First-principles data

| compound | space group | theory | remark | calculated band gap [eV] |
|---|---|---|---|---|
| tetragonal Ba2O5Se | I4mm, No. 107 | r2SCAN+rVV10 | - | 2.51 |
| rhombohedral I2Sm2Sn | R-3m, No. 166 | hybrid DFT (HSE06) | 4f levels left out | 0.21 |